Task: estimate the r²SCAN+rVV10 result for a surface Pd atom (bonded to 9 Pd, and to 2 C of the adsorbate; 0.3 Å above the adsorbate-free surface's top heavy atom) beside intact adsorbed Ru(EtCp)2 on bare Pd(111) slab (surface coverage 0.95 nm⁻²) (remark: partly dissociated, with a bond stretched by over 18%).
Answer: d$_{min}$(Pd–Pd) 2.71 angstrom, max. Pd-Pd bond distance 2.99 angstrom, shortest Pd(surface)–C(adsorbate) bond length 2.17 angstrom and Pd-C bond length to adsorbate (max) 2.45 angstrom